CuAu-ordered copper indium sulfide, W-for-In substitution (W<sub>In</sub>), 1 out of 8
functional: r2SCAN meta-GGA
substitution energy: 2.55 eV

Nb<sub>3</sub>Ti<sub>2</sub>N<sub>5</sub> (C2/m, no. 12)
functional: BLYP
remark: doubtful: it includes the strain energy of another functional's geometry
formation energy: -1.42 eV per atom

β-aluminum titanate (Cmcm, no. 63), Fe-for-Al substitution (Fe<sub>Al</sub>), 1 out of 12
functional: WC
net spin moment of the cell: 5 μB
largest spin moment on one atom: 4.008 μB

CuAgSr<sub>6</sub> (P-31c, no. 163), Cd-for-Ag substitution (Cd<sub>Ag</sub>), 1 out of 4
functional: HSE06 hybrid DFT
density of states within about 0.4 eV of the Fermi level: 0.813 states/eV per atom

Y<sub>2</sub>BaS<sub>3</sub> (P-3m1, no. 164), Br-for-S substitution (Br<sub>S</sub>) (next to 3 Ba and 3 Y), 16.7% Br doping
functional: DFT-LDA
density of states within about 0.4 eV of the Fermi level: 0.460 states/eV per atom

Cd<sub>2</sub>Cu<sub>9</sub>Ca, film, in (100) orientation,, thickness of about 8 Å, with substitution of the outermost Cd by Hg
functional: r2SCAN meta-GGA
theoretical band gap: 0.00 eV

MoTaC<sub>2</sub> (P2, no. 3)
functional: r²SCAN+SOC
volume: 10.9 Å³ per atom

Au<sub>3</sub>K<sub>2</sub>CsSb<sub>2</sub> (R-3m, no. 166), Na-for-Cs substitution (Na<sub>Cs</sub>), 1 out of 4
functional: r2SCAN meta-GGA
lattice constant a: 6.399 Å
lattice constant c: 22.01 Å
mean distance from the doped site to its 18 nearest neighbours: 4.173 Å
change in volume per atom: -0.131 %